amorphous SiO2 with 4.1 OH per 100 Å² of surface, reaction O-H* + HfCl4 → O-HfCl3* + HCl at a full inhibitor layer of butyltrihydroxysilane (bound by Si(nBu)(OH)3 + H* → SiC4H11O2* + H2O; 2.8 per nm²), less one molecule per cell,, lateral cell area 1.45 nm², under 10 Pa of gas
functional: transition-state theory on optB88-vdW//r2SCAN+rVV10
remark: not checked against measurements; one patch of a glass that a learned potential made; the slab has a lower form; the top may be a constrained point on the way into the layer; with estimated vibrations
Arrhenius activation energy of the reaction from the adsorbed state (250 °C): 0.59 eV
log10 of the rate constant of the reaction from the adsorbed state in s⁻¹ (250 °C): 7.4
log10 of the reverse rate constant in s⁻¹ (250 °C): 8.6
log10 of the reaction probability per collision (250 °C): 0.0